Computed values

tetragonal CaPb$_6$Sc in P4/mmm
functional: PET-OMat-S (machine-learned potential)
lowest optical phonon at the zone centre (negative if imaginary): 40.78 cm⁻¹

Mn2Fe5Co in P4mm
functional: MACE-MPA-0 (machine-learned potential)
shear modulus (Hill average): 79.80 GPa
Young's modulus (Hill average): 201.2 GPa
elastic constant C11: 205.2 GPa
elastic constant C12: 106.0 GPa
elastic constant C13: 114.9 GPa
elastic constant C33: 180.3 GPa

BaIr2Tl5 in Immm
functional: LDA
density of states within about 0.2 eV of the Fermi level: 0.499 states/eV per atom

cubic carbon monoxide in F$\bar{4}$3m
functional: LDA
formation energy: 2.08 eV/atom